Simulation summary

According to r²SCAN, Hf7SnO16 (No. 1) has a bulk modulus of 203 GPa.
At the r2SCAN+rVV10 level, CsAlSb4Si2Se12 (No. 112) shows an E_f of -0.56 eV atom⁻¹.
According to r2SCAN+rVV10, KSiIO6 (No. 149) has a theoretical band gap E_g of 3.69 eV.
According to r²SCAN, the Ni2Pt8Cu3Zn2Al (100) surface (No. 123) has a surface formation energy of 2.04 J/m².
According to r2SCAN+rVV10, Ta7Se2S (No. 12) has a volume of 17.9 Å³ per atom.
According to r²SCAN, PrRhGe2 (Cmcm) has an E_f of -0.90 eV atom⁻¹.
According to PBE0, La5Ta2O12 (No. 12) has a volume of 15.6 Å³ per atom.
According to HSE06, CsGa3Te4 (P2/m) has a theoretical band gap E_g of 1.34 eV.
According to r²SCAN, the (111) surface of PbHf4Zr3O16 (P1) (remark: may be polar) has a surface formation energy of 1.43 J/m².
According to r²SCAN, Zr7WB16 (P6/mmm) has a volumetric mass density of 6.86 g/cm3, an energy relative to competing phases of 31 meV atom⁻¹, an E_coh of 7.06 eV atom⁻¹ and a DOS at E_F of 0.18 per eV per atom.
At the r2SCAN+rVV10 level, the (0001) surface of Sc2PbB3 (P-6m2) shows a surface formation energy of 0.58 J/m².
According to r2SCAN+rVV10, the Ga2AlGe3As3O18 (0001) surface (No. 149) has an ionization potential (semilocal DFT) of 9.59 eV and a χ (semilocal DFT) of 6.70 eV.
At the r²SCAN level, the Sr7Sn23Sb2O32 (1-10) surface (No. 1) (remark: may be polar) shows a surface formation energy of 0.35 J/m².
At the r²SCAN level, V5Mn4Fe2 (No. 123) shows a volumetric mass density of 6.83 g/cm3, an energy relative to competing phases of -1 meV atom⁻¹, an E_coh of 4.35 eV atom⁻¹ and a DOS at E_F of 0.43 per eV per atom.
At the r²SCAN level, the N_i defect in Y5Ge3 (No. 193) shows a binding energy (BE) of one additional N atom of 3.64 eV and a ΔV_rel(N_i) of -4.1 Å^3.
According to r²SCAN, the ZnUO4 (001) surface (No. 60) has a surface formation energy of 0.82 J/m².